Calculated properties

When InHg₂KS₄ [I222] is calculated with r2SCAN+rVV10, the elastic stiffness C44 is 8.9 GPa, the elastic stiffness C55 is 13.3 GPa and the elastic stiffness C66 is 18.3 GPa.